Calculated properties

Compound & Case & Method & Remark & Result \\
\hline
near-interfacial V_O in an amorphous ZrO$_{2}$/Al$_{2}$O$_{3}$ bilayer, both layers amorphous & 0.1 Å into the amorphous Al2O3 from interface 1 & HISS & one site in one model; one charge is only metastable; the glass itself may hold the carrier; the same calculation in HSE06 missed its lab check & thermodynamic charge-state transition energy (-1/-2) measured from the valence band top of amorphous ZrO$_{2}$ 5.95 eV \\
near-interfacial V_O in an amorphous ZrO$_{2}$/SiO$_{2}$ bilayer, both layers amorphous & 2.0 Å into the amorphous ZrO2 from interface 2, at a site bonded to 3 Zr & HISS & one site in one model; a metastable level in HSE06; the glass itself may hold the carrier; not converged with the cell's size; the same calculation in HSE06 missed its lab check & thermodynamic charge-state transition energy (+1/0) measured from the valence band top of amorphous ZrO$_{2}$ 5.23 eV \\